First-principles data

compound & symmetry & case & functional & result \\
\hline
intermetallic Pd$_2$CuSn & Pmma & - & PET-MAD-S 1.6 (machine-learned potential) & lowest optical phonon at the zone centre (negative if imaginary) 70.38 cm⁻¹ \\
C$_5$H$_8$NO$_3$PS & P2$_1$/c & at 3 GPa & HSE06+D3(BJ) & lowest optical phonon at the zone centre (negative if imaginary) 65.72 cm⁻¹ \\
V5Ga2C3 & R-3m & - & PET-OMat-S (machine-learned potential) & lowest optical phonon at the zone centre (negative if imaginary) 92.82 cm⁻¹ \\
intermetallic Ir$_7$Ag & Fm$\bar{3}$m & - & DFT-HSE06 & lowest optical phonon at the zone centre (negative if imaginary) 68.85 cm⁻¹ \\
potassium gold sulfide KAu$_3$S$_2$ & R$\bar{3}$m & - & DFT-PBEsol & lowest optical phonon at the zone centre (negative if imaginary) 71.84 cm⁻¹ \\
cesium aluminum telluride CsAlTe$_2$ & Ama2 & - & PET-OMAD-S (machine-learned potential) & lowest optical phonon at the zone centre (negative if imaginary) 17.91 cm⁻¹ \\
Ga$_6$BAs$_7$ & R3m & - & PET-MAD-S 1.6 (machine-learned potential) & lowest optical phonon at the zone centre (negative if imaginary) 36.98 cm⁻¹ \\
indium copper gallium fluoride InCuGaF$_6$ & P312 & - & PET-MAD-S 1.6 (machine-learned potential) & lowest optical phonon at the zone centre (negative if imaginary) 59.80 cm⁻¹ \\
francium cesium sodium antimonide FrCsNaSb & P$\bar{3}$m1 & - & PET-MAD-S 1.6+D3(BJ) (machine-learned potential) & lowest optical phonon at the zone centre (negative if imaginary) 34.43 cm⁻¹ \\
La3NbO7 & Pnma & +2.4% biaxial strain in the (100) plane & DFT-PBEsol & lowest optical phonon at the zone centre (negative if imaginary) 55.16 cm⁻¹; mean electronic relative permittivity 4.985; long-wavelength refractive index (mean over directions) 2.233 \\
intermetallic RuCoPt2Al6 & #156 & - & SevenNet-0 (machine-learned potential) & lowest optical phonon at the zone centre (negative if imaginary) 48.33 cm⁻¹ \\
Na$_2$ScSbS$_4$ & P2/m & - & DFT-PBEsol & lowest optical phonon at the zone centre (negative if imaginary) 81.19 cm⁻¹; mean electronic relative permittivity 8.041; long-wavelength refractive index (mean over directions) 2.836 \\